r2SCAN meta-GGA run on rhombohedral barium bismuthate, ε_biax = +0.75% in the (11-20) plane finished: average in-plane stress (tensile positive) = 0.691 GPa
HSE06 hybrid DFT run on In4N2PSb in P3m1, no. 156, -3% biaxial strain in (0001), no Poisson relaxation finished: average in-plane stress (tensile positive) = -5.758 GPa
DFT (PBEsol) run on SiO2 (silica) in P21/c, no. 14, ε_biax = -1.5% in the (100) plane (remark: doubtful: the cells may differ in a second way, such as a distortion that only some of them made, so their differences needn't come from the stated change) finished: average in-plane stress (tensile positive) = -0.053 GPa